DFT results

compound  theory  lowest zone-center optical phonon frequency (negative if imaginary) [1/cm]
α-quartz silica  BKS (force field)  169.1